When a surface Ta atom (bonded to 5 N, and to O of the adsorbate; 0.2 Å below the adsorbate-free surface's top heavy atom) beside intact adsorbed MoOCl4 on uncovered, distorted (100) face of TaN in its cubic phase (surface coverage 0.65 nm⁻²) is calculated with r²SCAN+rVV10 (remark: the thin slab distorts; the surface is metastable, as it has a lower form; partly dissociated, with a bond stretched by over 18%; at best metastable, as a reacted form is lower), the smallest bonded Ta–N distance is 2.21 Å, the length of the longest tantalum–nitrogen bond is 2.51 Å and the d(Ta–O_ads) is 1.85 Å.

In the lab, VN (Fm-3m) shows a = 4.132 Å. We ran DFT (PBEsol) on VN (space group Fm-3m) (remark: in r2SCAN the structure is unstable, or nearly so, even before it's strained) and found that its cell parameter a is 4.073 Å.

When the third intermediate in the aqueous cleavage of the Si-O bond of Si-OH at a corner of the cube Si8O12, whose other corners bear H (a cluster model of SiO2) by water (3 further explicit waters, in pure water, associative path; at this point: adduct) is calculated with B3LYP-D4/C-PCM, the length of the Si–O bond to the leaving group is 1.960 Å.

When an O atom (bonded to 2 Ga and 1 Zn; 3.83 Å from the defect) at an O vacancy holding one H (charge +1; as H on metal; the missing O was bonded to 3 Ga; nearest metals Ga at 1.8 Å, Ga at 1.9 Å, Ga at 2.8 Å, Ga at 3.5 Å and Ga at 3.7 Å) in a-Ga-Zn-O (cation ratio Ga:Zn = 2:1) is calculated with DFT (r2SCAN) (remark: such values missed their lab check; a learned potential made the glass; includes a lasting rearrangement of the glass), the C_Q (e²qQ/h) of ¹⁷O is 5.37 MHz and the EFG asymmetry parameter η is 0.53.